According to GGA-PBEsol, a neutral Al vacancy (2-fold site) in RhAl5 (I4/mcm) (48-atom cell) has an electronic density of states near the Fermi level (within about 0.4 eV) of 0.374 states/eV per atom. According to r²SCAN+SOC, a neutral palladium vacancy (site 2 of 5) in Y3TaPd12 (#123) (32-atom cell) has an electronic density of states near the Fermi level (within about 0.4 eV) of 0.256 states/eV per atom. At the r²SCAN level, a neutral Cr-on-Fe antisite in CrFeCo2 (I-4m2) (32-atom cell) (remark: doubtful) shows an electronic density of states near the Fermi level (within about 0.4 eV) of 0.870 states/eV per atom, a spin polarisation in the vicinity of the Fermi level of -56.50 %, a net spin magnetic moment per cell of 20.68 μ_B and a largest single-site spin moment (m_max) of 2.904 μ_B. According to GGA-PBEsol, Te substituting for P in rock-salt ScP (Fm-3m) (1 in 27) has an electronic density of states near the Fermi level (within about 0.4 eV) of 0.151 states/eV per atom. At the GGA-PBEsol level, Au4AgGa (#10) shows an electronic density of states near the Fermi level (within about 0.4 eV) of 0.304 states/eV per atom. According to HSEsol, Au2Ag7InSn2 (#38) has an electronic density of states near the Fermi level (within about 0.4 eV) of 0.273 states/eV per atom. According to GGA-PBEsol, a neutral Nb interstitial in Nb4InSiC2 (P-6m2) (32-atom cell) has an electronic density of states near the Fermi level (within about 0.4 eV) of 0.417 states/eV per atom. At the GGA-PBEsol level, neutral interstitial boron in Ta5Al3 (#69) (32-atom cell) shows an electronic density of states near the Fermi level (within about 0.4 eV) of 0.501 states/eV per atom. According to GGA-PBEsol, RhCo (#156) has an electronic density of states near the Fermi level (within about 0.4 eV) of 1.274 states/eV per atom, a spin polarisation in the vicinity of the Fermi level of -12.67 % and a largest single-site spin moment (m_max) of 1.888 μ_B. At the GGA-PBEsol level, ScPdNi2 (#123) shows an electronic density of states near the Fermi level (within about 0.4 eV) of 0.934 states/eV per atom, a spin polarisation in the vicinity of the Fermi level of -23.01 % and a largest single-site spin moment (m_max) of 0.233 μ_B. According to AM05, a neutral vanadium vacancy in HfZrV4 (#216) (24-atom cell) has an electronic density of states near the Fermi level (within about 0.4 eV) of 1.756 states/eV per atom. At the BEEF-vdW level, Bi substituting for Pb in Pb2FeNbO6 (I4/mmm) (1 in 6) (remark: not the ground state) shows an electronic density of states near the Fermi level (within about 0.4 eV) of 0.211 states/eV per atom, a spin polarisation in the vicinity of the Fermi level of -91.89 %, a net spin magnetic moment per cell of 14 μ_B and a largest single-site spin moment (m_max) of 3.901 μ_B. At the HISS level, Nb2Ru6B (#225) shows an electronic density of states near the Fermi level (within about 0.4 eV) of 0.284 states/eV per atom. According to r²SCAN+SOC, a neutral Cu vacancy (site 3 of 4) in HfZrCu6 (Pmm2) (32-atom cell) has an electronic density of states near the Fermi level (within about 0.4 eV) of 0.495 states/eV per atom. At the HSE level, a neutral oxygen vacancy (site 3 of 4) in WTi2IrO8 (#35) (24-atom cell) shows an electronic density of states near the Fermi level (within about 0.4 eV) of 0.012 states/eV per atom. At the AM05 level, Pb substituting for Sb (4-fold site) in Ca2Rh4InSb3 (C222) (1 in 9) shows an electronic density of states near the Fermi level (within about 0.4 eV) of 0.611 states/eV per atom. According to DFT-LDA, an antimony substitutional on lead (6-fold site) in shandite-type Pd3Pb2Se2 (1 in 8) has an electronic density of states near the Fermi level (within about 0.4 eV) of 0.369 states/eV per atom. According to HSE03, a neutral As-on-P antisite (site 2 of 2) in La6As2P3S (C2/m) (36-atom cell) has an electronic density of states near the Fermi level (within about 0.4 eV) of 0.192 states/eV per atom. At the r²SCAN-L level, a neutral titanium vacancy in Ti2TaNbC4 (#139) (32-atom cell) shows an electronic density of states near the Fermi level (within about 0.4 eV) of 0.277 states/eV per atom. At the HSE level, a neutral lanthanum vacancy (next to 16 Al) in La2AuAl7 (#99) (40-atom cell) shows an electronic density of states near the Fermi level (within about 0.4 eV) of 0.253 states/eV per atom. At the DFT-LDA level, a niobium substitutional on titanium in ZrTiSe3Te (#156) (1 in 4) shows an electronic density of states near the Fermi level (within about 0.4 eV) of 0.401 states/eV per atom. According to HISS, neutral interstitial hydrogen in V3W (#225) (32-atom cell) has an electronic density of states near the Fermi level (within about 0.4 eV) of 0.992 states/eV per atom. According to HSE, an iridium substitutional on nickel in L12 Ni3Sn (8.33% Ir) has an electronic density of states near the Fermi level (within about 0.4 eV) of 0.506 states/eV per atom. At the BEEF-vdW level, an iridium substitutional on cobalt (10-fold site) in Co2Ni2GeSi3 (#6) (1 in 8) shows an electronic density of states near the Fermi level (within about 0.4 eV) of 0.357 states/eV per atom. According to HSE, Co substituting for Ge in hexagonal Mn3Ge (P63/mmc) (1 in 6) has an electronic density of states near the Fermi level (within about 0.4 eV) of 0.415 states/eV per atom, a spin polarisation in the vicinity of the Fermi level of -33.12 % and a largest single-site spin moment (m_max) of 3.859 μ_B. According to GGA-PBEsol, a neutral yttrium-on-bismuth antisite in Y2Ge2Bi (#127) (30-atom cell) has an electronic density of states near the Fermi level (within about 0.4 eV) of 0.535 states/eV per atom. According to r²SCAN, a neutral phosphorus vacancy (site 3 of 4) in HfZr3P4 (#156) (32-atom cell) has an electronic density of states near the Fermi level (within about 0.4 eV) of 0.398 states/eV per atom. At the HSE level, Si4CGe3 (#25) shows an electronic density of states near the Fermi level (within about 0.4 eV) of 0.030 states/eV per atom. According to optPBE-vdW, SrIr2In2 (#129) has an electronic density of states near the Fermi level (within about 0.4 eV) of 0.422 states/eV per atom. According to rev-vdW-DF2, an iodine substitutional on sulfur (next to 3 Mo) in TaMoS4 (#187) (1 in 16) has an electronic density of states near the Fermi level (within about 0.4 eV) of 0.399 states/eV per atom. According to WC, Y2FeAl6 (#225) (remark: doubtful) has an electronic density of states near the Fermi level (within about 0.4 eV) of 0.510 states/eV per atom, a spin polarisation in the vicinity of the Fermi level of -23.44 % and a largest single-site spin moment (m_max) of 0.836 μ_B. At the DFT-LDA level, La6Ga2NO (#225) shows an electronic density of states near the Fermi level (within about 0.4 eV) of 0.530 states/eV per atom.